Crystal; System; Method; Remark; ¹⁴N isotropic hyperfine coupling constant [MHz]; Axial part b of the ¹⁴N hyperfine interaction (A∥ = a_iso + 2b) [MHz]
β-Si3N4; Cr-on-Si substitution, charge -1, spin 3/2, about Cs symmetry, nucleus: N with 2 Si at 1.68 Å and 1 Cr at 1.89 Å, 1.89 Å from the atom with the most spin; r2SCAN on HSE06 geometries; in a test radical the isotropic part was over 25% off the all-electron value; -3.06; 0.76